First-principles data

[r²SCAN + transition-state theory with r²SCAN vibrations] AuAl2 [Fm-3m], 0.2 at.% excess Al (remark: this method missed its lab check on diffusion in compounds; a lower path may exist): activation energy for net-transport (not tracer) diffusion of Au at 300 °C = 2.72 eV, log₁₀ of the Au diffusivity for net mass transport (not the tracer diffusivity) in cm²/s at 100 °C = -39.0, log₁₀ of the Au diffusivity for net mass transport (not the tracer diffusivity) in cm²/s at 300 °C = -26.2, log₁₀ of the Au diffusivity for net mass transport (not the tracer diffusivity) in cm²/s at 400 °C = -22.7, frequency factor D0 for net Au transport (not the tracer value) = 0.005 cm²/s, Va of D_Au (net-transport diffusivity, not tracer) = 0.56 atomic volumes